Simulation summary

the Sr<sub>3</sub>Cu<sub>2</sub>Sc<sub>2</sub>O<sub>5</sub>S<sub>2</sub>(103) surface in #139 (outermost layer ScO (out of CuScO<sub>2</sub>), subsurface O, from the bulk band edges) was studied in HSE06, where its conduction band minimum below the vacuum level equals 0.90 eV. A substitutional N impurity at the S site in GeSb<sub>4</sub>S<sub>7</sub> in #11 (Wyckoff 2e, x = 0.26, y = 0.25, z = 0.46) was studied in r2SCAN+rVV10 with HSE06 band edges, where its ZPL energy for electron capture by the 0 charge state equals 1.23 eV, its reorganization energy for electron capture by the q = 0 defect equals 0.51 eV, its average vibrational quantum for electron capture by a centre of charge 0 equals 35 meV, its lower bound on the Huang–Rhys factor S for electron capture in charge state 0 equals 14.7, its classical barrier for nonradiative electron capture in the 0 charge state equals 0.25 eV and its emission maximum assuming radiative electron capture by a center of charge 0 equals 0.72 eV. the Sc<sub>4</sub>C<sub>2</sub>As(001) surface in #63 (outermost layer half a layer of ScAs, subsurface Sc) was studied in r²SCAN, where its work function equals 3.65 eV. Within r²SCAN, the marcasite-type RuSb<sub>2</sub>(001) surface (outermost layer half a layer of RuSb<sub>2</sub>, subsurface RuSb<sub>2</sub>) is found to have a surface energy γ of 1.28 J m-2. Within r2SCAN+rVV10, Y(NO<sub>3</sub>)<sub>3</sub> in #14 is found to have a stacking period per layer in the parent crystal of 10.86 Å and a distance of closest approach between atoms of different layers of 2.91 Å. A neutral Mn vacancy in LaMn2Ge2 in I4/mmm (Mn-rich) was studied in r²SCAN, where its formation energy equals 1.36 eV. the AgMg<sub>2</sub>InS<sub>4</sub>(110) surface in #121 (outermost layer AgInS<sub>2</sub>, subsurface Mg<sub>2</sub>S<sub>2</sub>, from the bulk band edges) was studied in HSE06, where its conduction band minimum below the vacuum level equals 4.05 eV. Within r²SCAN, the FeTi<sub>2</sub>(PO<sub>4</sub>)<sub>3</sub>(01-12) surface in #167 (outermost layer half a layer of O, subsurface half a layer of Fe, half a layer of O and 2 O) is found to have a surface energy γ of 0.67 J m-2.